Computed values

With r2SCAN+rVV10, we obtain for a freestanding sheet of YSiTe3 in P-31m (3-layer-thick film) a mean electron effective mass of 0.34 electron masses.
Calculations on MoTi4C4N in R-3m with PBEsol yield a density of states within about 0.4 eV of the Fermi level of 0.331 states/eV per atom.
With MS-B86bl, we obtain for substitutional Ag on the Si site in 1T-silicon ditelluride (1 of 9 replaced) a density of states within about 0.4 eV of the Fermi level of 0.392 states/eV per atom.
Calculations on the (100) surface of TiVN in P4/nmm (7.5 Å film) with PBEsol yield a work function of 3.51 eV.
Calculations on a (11-20) slab of strontium nickel copper phosphide (Sr2NiCuP2) in P-6m2 (film thickness 5.9 Å) with r2SCAN yield a surface energy of 1.10 J/m².
With r2SCAN, we obtain for Sn2Ga19P15Sb6 in Cm (short dopant–dopant distance) a lattice constant a of 7.027 Å, a lattice constant b of 12.15 Å, a lattice constant c of 23.00 Å and a shortest distance between the two Sn atoms of 3.852 Å.
Calculations on substitutional Ni on the Cu site in infinite-layer CuCaO2 (1 of 8 replaced) with PBEsol yield a net spin moment of the cell of 0.527 μB and a largest spin moment on one atom of 0.247 μB.
Calculations on a (100) slab of yttrium manganese iron germanide (YMnFeGe2) in I-4m2 (film thickness 5.8 Å) with HSE06 (remark: doubtful: it includes the strain energy of another functional's geometry) yield a surface energy of 1.68 J/m².
With WC, we obtain for a (101) slab of Pd3ZnIn2 intermetallic in P4/mmm (film thickness 12.0 Å) a work function of 4.37 eV.
Calculations on substitutional N on the O site (5-fold site) in trilithium tantalate (Li3TaO4) in P2/c (1 of 16 replaced) with HSE06 (remark: doubtful: it includes the strain energy of another functional's geometry) yield a substitution energy of 5.57 eV.
Calculations on substitutional Cd on the Tl site (site 1 of 2) in ordered K0.5Na0.5TlBr2 in P2/m (1 of 8 replaced) with PBEsol yield a substitution energy of 1.53 eV.
With r2SCAN, we obtain for substitutional Zn on the Si site (site 1 of 2) in α-trisilicon tetranitride (1 of 12 replaced) a substitution energy of 6.62 eV.